When ScPdAs (F-43m, No. 216) is calculated with DFT-HSE06, the calculated energy gap is 0.8 eV.
When ZrWTeO8 (C2) is calculated with DD-r2SCANH with spin-orbit coupling, the calculated energy gap is 5.3 eV.
We ran PBE0 on MnAl30GeO48 (P1, No. 1) and found that its calculated energy gap is 5.2 eV.
When KTa6Si6N15 (P-62m, No. 189) is calculated with DFT-r2SCAN, the calculated energy gap is 0.0 eV.
When ZnAlON (P41, No. 76) is calculated with DFT-HSE06, the calculated energy gap is 3.4 eV.
We ran an optimally tuned hybrid with spin-orbit coupling on CaC3H3Br2 (P-3, No. 147) and found that its calculated energy gap is 4.7 eV.
We ran G0W0 with spin-orbit coupling on MgHg2Cd2Se5 (I-4m2, No. 119) and found that its calculated energy gap is 1.0 eV.
When RbScO2 (I-42d, No. 122) is calculated with DFT-r2SCAN, the calculated energy gap is 4.2 eV.
We ran DFT-HSE06 on CaCu2O4 (Ccce, No. 68) and found that its calculated energy gap is 2.4 eV.
We ran DFT-HSE06 on Ca2Mg3CdP4 (P-3m1, No. 164) and found that its calculated energy gap is 1.8 eV.
When Mg6PtO8 (Cmcm, No. 63) is calculated with DFT-HSE06, the calculated energy gap is 4.4 eV.
When Y4N3F3 (I213) is calculated with DFT-HSE06, the calculated energy gap is 3.2 eV.
When Bi2ZnCl4 (R-3c, No. 167) is calculated with DFT-HSE06, the calculated energy gap is 2.0 eV.
When BaCaH4 (P21/c, No. 14) is calculated with DD-RSH-CAM with spin-orbit coupling, the calculated energy gap is 4.6 eV.
When CdGaAlSe4 (I-4, No. 82) is calculated with GW (G₀W₀@r2SCAN), the calculated energy gap is 3.1 eV.
We ran DFT-r2SCAN on PbBi7V8O32 (P1, No. 1) and found that its calculated energy gap is 1.3 eV.